Computed values

When PuNi3 (space group Pm-3m) is calculated with r2SCAN+SOC (remark: doubtful), the density of states within about 0.2 eV of the Fermi level is 0.556 states/eV per atom and the largest spin moment on one atom is 4.219 μB.
When AuSn2Bi (space group R-3m) is calculated with TM (remark: doubtful: it relaxed to a cell whose proportions differ from the given one's by over 8%), the density of states within about 0.2 eV of the Fermi level is 0.569 states/eV per atom and the mean Fermi velocity is 9.079 10⁵ m/s.